DFT results

We ran PBEsol on Hf2Zr3O10 (I4/mmm) (+1% biaxial strain in the (001) plane) and found that its atomic volume is 10.9 A^3/atom.